First-principles data

3C-GaP, Si$_{Ga}$–H$_{i}$ center, defect charge of 0 / r2SCAN / q$_{Bader}$(P) averaged over 3 atoms 2.3 Å from the defect center -1.00 e / q$_{Bader}$(Ga) averaged over 3 atoms 2.9 Å from the defect center 0.82 e / Bader effective charge of an individual P atom at a distance of 3.4 Å from the defect center -0.83 e / q$_{Bader}$(P) averaged over 3 atoms 3.5 Å from the defect center -0.79 e / q$_{Bader}$(Ga) averaged over 4 atoms 4.1 Å from the defect center 0.80 e / q$_{Bader}$(P) averaged over 3 atoms 5.2 Å from the defect center -0.80 e
zinc-blende InP (F-43m), O on P's site next to Si on In's site, charge +2, atom: P with 1 Si at 2.30 Å and 3 In at 2.60 to 2.61 Å, 2.3 Å from the defect / r2SCAN / ground-state Bader charge of P -1.04 e / Bader charge difference Δq of P (defective minus pristine crystal) -0.22 e